Simulation summary

pristine (001) facet of C54-type TiSi₂, surface Ti atom (bonded to 8 Si, and to N of the adsorbate; 0.1 Å above the adsorbate-free surface's top heavy atom; one of 2 alike) beside reacted TiCp(NMe2)3 (split into C6H18N3Ti (on Si and Ti) and C5H5 (on Ti)), 0.64 nm⁻² coverage
functional: RPBE ΔSCF on r²SCAN+rVV10 geometries
remark: its lab check passed, but had no case like this; the thin slab distorts; the surface is metastable, as it has a lower form; its calibration, in a metal, may not carry over; other products may be lower
core-level Ti 2p3/2 binding energy (from the Fermi level, calibrated to one measured line): 454.07 eV

TiN(111)/o-Hf₀.₅Zr₀.₅O₂/TiN(111) capacitor with 5.6 excess O atoms/nm², Ti atom (bonded to 4 N at 2.05 to 2.13 Å and 2 O at 2.14 to 2.21 Å; bonded to the added N; in the electrode's outer plane that the polarization points towards) at N on O's site (1.5 Å outside the electrode's outer plane that the polarization points towards) in a stack
functional: PBEsol ΔSCF on r²SCAN geometries
remark: atoms' shifts narrowly missed their lab check; one small model of the interface; the oxide has a head-to-head domain wall
core-level Ti 2p3/2 binding energy (from the Fermi level, calibrated to one measured line): 455.33 eV
core-level Ti 2p binding-energy shift (relative to the mean line inside the electrode without the defect): -0.26 eV
initial-state part of the Ti 2p shift (relative to the mean line inside the electrode without the defect): -0.17 eV
final-state (screening) part of the Ti 2p shift (relative to the mean line inside the electrode without the defect): -0.09 eV

clean anatase TiO₂(101) surface, surface Ti atom (bonded to 5 O, and to C of the adsorbate; 0.4 Å below the adsorbate-free surface's top heavy atom; one of 2 alike) beside the adsorbed product of the step AlMe2* → AlMe* + Me* (earlier: AlMe3 monomer dissociates at its bond to Me), 0.86 nm⁻² coverage
functional: HSE06 ΔSCF on r²SCAN+rVV10 geometries
remark: its lab check passed, but had no case like this; its calibration, in a metal, may not carry over; the product may have lower forms; less sure for a transition metal in a compound
core-level Ti 2p3/2 binding energy (from the vacuum level of the adsorbate-free surface, calibrated to one measured line): 462.81 eV

clean (100)-oriented TiN surface, surface Ti atom (bonded to 5 N, and to N of the adsorbate; level with the adsorbate-free surface's top heavy atom; one of 2 alike) beside the adsorbed product of the step Zr(NMe2)4 → Zr(NMe2)3* + NMe2*, 0.86 nm⁻² coverage
functional: r²SCAN ΔSCF on r²SCAN+rVV10 geometries
remark: its lab check passed, but had no case like this; the program warned about the relaxation's electronic state; its calibration, in a metal, may not carry over; the product may have lower forms
core-level Ti 2p3/2 binding energy (from the Fermi level, calibrated to one measured line): 454.72 eV

uncovered (0001) face of titanium, surface Ti atom (bonded to 9 Ti, and to N and C of the adsorbate; 0.3 Å above the adsorbate-free surface's top heavy atom) beside reacted SiMe3(NMe2) (split into C5H14NSi (on Ti) and H (on Ti)), 0.84 nm⁻² coverage
functional: r²SCAN ΔSCF on r²SCAN+rVV10 geometries
remark: its lab check passed, but had no case like this; other products may be lower
core-level Ti 2p3/2 binding energy (from the Fermi level, calibrated to one measured line): 453.85 eV
core-level Ti 2p3/2 binding-energy shift (relative to the substrate's own line): 0.13 eV
initial-state part of the Ti 2p3/2 shift (relative to the substrate's own line): 0.27 eV
final-state (screening) part of the Ti 2p3/2 shift (relative to the substrate's own line): -0.14 eV